DFT results

Q: What does r2SCAN+rVV10 give for Hf0.5Zr0.5O2:Sm (18.8 cat%) in the monoclinic P21/c phase with compensating V_O on 4.69% of sites (fully relaxed Hf13Zr13Sm6O61 supercell, one special quasi-random structure) (remark: not checked against measurements; the polar phase is strongly distorted; a more distorted form of the stress-free polar phase is lower)?
A: The ΔE relative to the polar Pca2_1 phase is -4.4 meV per formula unit.

Task: estimate the LDA result for HfO2 + 18.8 at.% In (cation basis), orthorhombic Pbca, antipolar, with 4.69% of O sites empty to balance the dopant charge (fully relaxed Hf26In6O61 supercell, one special quasi-random structure) (remark: not checked against measurements).
Answer: ΔE relative to the polar Pca2_1 phase -2.5 meV per formula unit

Task: estimate the LDA result for t-Hf0.5Zr0.5O2:Al (P42/nmc) with 6.25% Al on the cation sublattice and 1.56% charge-compensating V_O on the O sublattice (fully relaxed Hf15Zr15Al2O63 supercell, one special quasi-random structure) (remark: the same calculation in r2SCAN+rVV10 missed its lab check).
Answer: ΔE relative to the polar Pca2_1 phase 5.5 meV per formula unit

Q: What does PBEsol give for tetragonal ZrO2:Gd,Ta (P42/nmc, 6.25% Gd and 6.25% Ta relative to all cations) (fully relaxed Zr28Gd2Ta2O64 supercell, one special quasi-random structure) (remark: the same calculation in r2SCAN+rVV10 missed its lab check)?
A: The ΔE relative to the polar Pca2_1 phase is 14.9 meV per formula unit.

Task: estimate the PBEsol result for HfO2:Al,Ce (antipolar Pbca, Al = 12.5% of cations, Ce = 6.25% of cations, compensating V_O = 3.12% of O sites) (fully relaxed Hf26Al4Ce2O62 supercell, one special quasi-random structure) (remark: not checked against measurements).
Answer: ΔE relative to the polar Pca2_1 phase -9.7 meV per formula unit

Task: estimate the r2SCAN+rVV10 result for tetragonal P42/nmc ZrO2 co-doped with Ga on 12.5% of cation sites and F on 6.25% of anion sites (fully relaxed Zr28Ga4O60F4 supercell, one special quasi-random structure) (remark: this method missed its lab check).
Answer: ΔE relative to the polar Pca2_1 phase -11.5 meV per formula unit

Q: What does r2SCAN give for O-deficient antipolar orthorhombic (Pbca) Hf0.25Zr0.75O2 with 4.69% of the O sites vacant, uncompensated (fully relaxed Zr24Hf8O61 supercell, one special quasi-random structure) (remark: not checked against measurements)?
A: The ΔE relative to the polar Pca2_1 phase is -15.2 meV per formula unit.

Q: What does PBEsol give for non-polar orthorhombic HfO2 (space group Pbcn) co-doped with 6.25 cat.% Y and 6.25 cat.% Ta (fully relaxed Hf28Y2Ta2O64 supercell, one special quasi-random structure) (remark: not checked against measurements)?
A: The ΔE relative to the polar Pca2_1 phase is 58.0 meV per formula unit.

Q: What does LDA give for antipolar orthorhombic (Pbca) Hf0.5Zr0.5O2 with Sc on 12.5% of the cation sites and Nb on 12.5% of the cation sites (stress-free, one quasi-random Hf12Zr12Sc4Nb4O64 cell) (remark: not checked against measurements)?
A: The ΔE relative to the polar Pca2_1 phase is -15.8 meV per formula unit.

Q: What does PBEsol give for Te-doped orthorhombic Pbcn Hf0.5Zr0.5O2 with 6.25% of cation sites doped (fully relaxed Hf15Zr15Te2O64 supercell, one special quasi-random structure) (remark: not checked against measurements)?
A: The ΔE relative to the polar Pca2_1 phase is 88.0 meV per formula unit.

Task: estimate the r2SCAN result for monoclinic (P21/c) Hf0.5Zr0.5O2 where La occupies 6.25% of the cation sites and F occupies 3.12% of the anion sites (fully relaxed Hf15Zr15La2O62F2 supercell, one special quasi-random structure) (remark: not checked against measurements).
Answer: ΔE relative to the polar Pca2_1 phase -37.6 meV per formula unit

Task: estimate the PBEsol result for monoclinic (P21/c) Hf0.5Zr0.5O2 with Y on 6.25% of the cation sites and compensating vacancies on 1.56% of the O sites (stress-free, one quasi-random Hf15Zr15Y2O63 cell) (remark: not checked against measurements).
Answer: ΔE relative to the polar Pca2_1 phase -46.0 meV per formula unit

Q: What does HSE06 on r2SCAN+rVV10 geometries give for the antipolar Pbca phase of HfO2 with 3.12% Si substitution on the cation sublattice (fully relaxed Hf31SiO64 supercell, one special quasi-random structure) (remark: not checked against measurements)?
A: The ΔE relative to the polar Pca2_1 phase is 2.0 meV per formula unit.

Task: estimate the HSE06 on r2SCAN+rVV10 geometries result for ZrO2 + 18.8 at.% Yb (cation basis), orthorhombic Pbca, antipolar, with 4.69% of O sites empty to balance the dopant charge (fully relaxed Zr26Yb6O61 supercell, one special quasi-random structure) (remark: not checked against measurements; the polar phase is strongly distorted; a more distorted form of the stress-free antipolar phase is lower).
Answer: ΔE relative to the polar Pca2_1 phase 4.1 meV per formula unit

Task: estimate the r2SCAN+rVV10 result for O-deficient t-HfO2 (P42/nmc) with 6.25% of O sites vacant and uncompensated (variable-cell relaxation to zero stress, Hf32O60 supercell) (remark: this method missed its lab check; the tetragonal cell is distorted, and is tetragonal only on average).
Answer: ΔE relative to the polar Pca2_1 phase 60.2 meV per formula unit

Q: What does HSE06 on r2SCAN+rVV10 geometries give for monoclinic (P21/c) Hf0.5Zr0.5O2 with Si on 3.12% of the cation sites (stress-free, one quasi-random Zr16Hf15SiO64 cell) (remark: not checked against measurements)?
A: The ΔE relative to the polar Pca2_1 phase is -66.0 meV per formula unit.

Task: estimate the r2SCAN+rVV10 result for HfO2:Be (3.12 cat%) in the monoclinic P21/c phase with compensating V_O on 1.56% of sites (fully relaxed Hf31BeO63 supercell, one special quasi-random structure) (remark: not checked against measurements).
Answer: ΔE relative to the polar Pca2_1 phase -49.3 meV per formula unit

Q: What does PBEsol give for monoclinic (P21/c) HfO2 where V occupies 3.12% of the cation sites and N occupies 1.56% of the anion sites (fully relaxed Hf31VO63N supercell, one special quasi-random structure) (remark: not checked against measurements)?
A: The ΔE relative to the polar Pca2_1 phase is -61.9 meV per formula unit.

Q: What does HSE06 on r2SCAN+rVV10 geometries give for ZrO2:Co (9.38 cat%) in the monoclinic P21/c phase with compensating V_O on 4.69% of sites (fully relaxed Zr29Co3O61 supercell, one special quasi-random structure) (remark: not checked against measurements)?
A: The ΔE relative to the polar Pca2_1 phase is -63.1 meV per formula unit.

Task: estimate the PBEsol result for m-Hf0.5Zr0.5O2 (space group P21/c) with uncompensated oxygen vacancies at 3.12% of oxygen sites (fully relaxed Hf16Zr16O62 supercell, one special quasi-random structure) (remark: not checked against measurements).
Answer: ΔE relative to the polar Pca2_1 phase -42.8 meV per formula unit

Task: estimate the LDA result for ZrO2:Y,Sc (antipolar Pbca, Y = 6.25% of cations, Sc = 6.25% of cations, compensating V_O = 3.12% of O sites) (fully relaxed Zr28Y2Sc2O62 supercell, one special quasi-random structure) (remark: not checked against measurements; a more distorted form of the stress-free polar phase is lower).
Answer: ΔE relative to the polar Pca2_1 phase -5.3 meV per formula unit

Q: What does r2SCAN give for Zr-doped orthorhombic Pbcn HfO2 with 75% of cation sites doped (fully relaxed Zr24Hf8O64 supercell, one special quasi-random structure) (remark: not checked against measurements)?
A: The ΔE relative to the polar Pca2_1 phase is 59.4 meV per formula unit.

Q: What does LDA give for HfO2:La,Al (antipolar Pbca, La = 6.25% of cations, Al = 6.25% of cations, compensating V_O = 3.12% of O sites) (fully relaxed Hf28La2Al2O62 supercell, one special quasi-random structure) (remark: not checked against measurements; the polar phase is strongly distorted)?
A: The ΔE relative to the polar Pca2_1 phase is -9.5 meV per formula unit.

Q: What does r2SCAN+rVV10 give for yttrium and niobium co-doped HfO2, antipolar orthorhombic phase (Pbca), at 6.25% and 6.25% of cation sites, respectively (fully relaxed Hf28Y2Nb2O64 supercell, one special quasi-random structure) (remark: not checked against measurements)?
A: The ΔE relative to the polar Pca2_1 phase is -18.0 meV per formula unit.

Q: What does PBEsol give for Hf0.5Zr0.5O2 in the antipolar Pbca phase with Y substituting on 6.25% of cation sites and O-site vacancies on 1.56% (compensating) plus 1.56% (uncompensated) of O sites (fully relaxed Hf15Zr15Y2O62 supercell, one special quasi-random structure) (remark: not checked against measurements)?
A: The ΔE relative to the polar Pca2_1 phase is -7.8 meV per formula unit.

Q: What does PBEsol give for t-ZrO2:Bi (P42/nmc) with 12.5% Bi on the cation sublattice and 3.12% charge-compensating V_O on the O sublattice (fully relaxed Zr28Bi4O62 supercell, one special quasi-random structure) (remark: the same calculation in r2SCAN+rVV10 missed its lab check)?
A: The ΔE relative to the polar Pca2_1 phase is -24.2 meV per formula unit.

Task: estimate the LDA result for 6.25 cat.% Y + 3.12 cat.% Ti co-doped tetragonal Hf0.5Zr0.5O2 (P42/nmc) with compensating O vacancies on 1.56% of O sites (fully relaxed Zr15Hf14Y2TiO63 supercell, one special quasi-random structure) (remark: the same calculation in r2SCAN+rVV10 missed its lab check).
Answer: ΔE relative to the polar Pca2_1 phase -8.4 meV per formula unit

Q: What does r2SCAN+rVV10 give for antipolar orthorhombic (Pbca) Hf0.25Zr0.75O2 with Ge on 6.25% of the cation sites (stress-free, one quasi-random Zr23Hf7Ge2O64 cell) (remark: not checked against measurements)?
A: The ΔE relative to the polar Pca2_1 phase is 12.4 meV per formula unit.

Q: What does HSE06 on r2SCAN+rVV10 geometries give for ZrO2 + 12.5 at.% Gd (cation basis), orthorhombic Pbca, antipolar, with 3.12% of O sites empty to balance the dopant charge (fully relaxed Zr28Gd4O62 supercell, one special quasi-random structure) (remark: not checked against measurements; a more distorted form of the stress-free polar phase is lower)?
A: The ΔE relative to the polar Pca2_1 phase is -10.4 meV per formula unit.

Task: estimate the LDA result for antipolar Hf0.5Zr0.5O2, orthorhombic, SG 61 (Pbca) (fully relaxed Hf16Zr16O64 supercell, one special quasi-random structure) (remark: not checked against measurements).
Answer: ΔE relative to the polar Pca2_1 phase -15.9 meV per formula unit

Q: What does HSE06 on r2SCAN+rVV10 geometries give for 12.5 cat.% La + 6.25 cat.% Ce co-doped tetragonal HfO2 (P42/nmc) with compensating O vacancies on 3.12% of O sites (fully relaxed Hf26La4Ce2O62 supercell, one special quasi-random structure) (remark: the same calculation in r2SCAN+rVV10 missed its lab check; the polar phase is strongly distorted; the tetragonal cell is distorted, and is tetragonal only on average)?
A: The ΔE relative to the polar Pca2_1 phase is -3.7 meV per formula unit.

Q: What does PBEsol give for HfO2 + 12.5 at.% Gd (cation basis), orthorhombic Pbca, antipolar, with 3.12% of O sites empty to balance the dopant charge (fully relaxed Hf28Gd4O62 supercell, one special quasi-random structure) (remark: not checked against measurements)?
A: The ΔE relative to the polar Pca2_1 phase is -2.2 meV per formula unit.